{"compound": "wurtzite GaN with Mg on 12.5% of the cation sites and Sn on 12.5% of the cation sites", "system": "stress-free, one quasi-random Ga36Mg6Sn6N48 cell, single domain", "method": "r2SCAN meta-GGA", "remark": "the same calculation in r2SCAN+rVV10 missed its lab check", "piezoelectric constant d33 [pm/V]": 4.1, "piezoelectric constant d31 [pm/V]": -1.9, "piezoelectric constant d15 [pm/V]": -3.6, "piezoelectric constant d33,f of a clamped film (along c) [pm/V]": 3.00}
{"compound": "Sr-Hf co-doped wurtzite GaN with 8.33% Sr and 8.33% Hf on the cation sites", "system": "stress-free, one quasi-random Ga40Sr4Hf4N48 cell, single domain", "method": "r2SCAN meta-GGA", "remark": "the same calculation in r2SCAN+rVV10 missed its lab check", "piezoelectric constant d33 [pm/V]": 4.3, "piezoelectric constant d31 [pm/V]": -2.0, "piezoelectric constant d15 [pm/V]": -3.9, "piezoelectric constant d33,f of a clamped film (along c) [pm/V]": 2.90}
{"compound": "Ga,P-codoped polar orthorhombic Hf0.5Zr0.5O2 (Pca2₁) with 3.12% Ga and 3.12% P on the cation sites", "system": "stress-free, one quasi-random Hf15Zr15GaPO64 cell, single domain, axis 1 the long one and 3 along the polarization as counted from fluorite", "method": "DFT (PBEsol)", "remark": "not checked against measurements", "piezoelectric constant d33 [pm/V]": -1.6, "piezoelectric constant d31 [pm/V]": -4.5, "piezoelectric constant d32 [pm/V]": -2.9, "piezoelectric constant d15 [pm/V]": -3.5, "piezoelectric constant d24 [pm/V]": 10.0, "piezoelectric constant d33,f of a clamped film (along c) [pm/V]": -4.02}